Simulation summary

Task: estimate the r2SCAN ΔSCF result for an In atom (with a share of the trapped electrons; neighbours O at 2.17, 2.28 and 2.34 Å; nearest metal In at 2.97 Å; 3.02 Å from the defect) at interstitial H (charge -1; as a hydroxyl; nearest metals Ga at 2.5 Å, Ga at 2.5 Å, Ga at 2.8 Å, Ga at 2.9 Å and In at 3.0 Å) in InGaZnO<sub>4</sub> in the amorphous state (remark: not checked against measurements; a learned potential made the glass; metals trap two of the electrons, and in HSE06 such forms are almost never as stable as charge +1; includes a lasting rearrangement of the glass; without the cell's charged background, about 0.2 eV higher per unit of positive charge).
Answer: In 3d core-level binding energy shift relative to the In average in the defect-free film -0.06 eV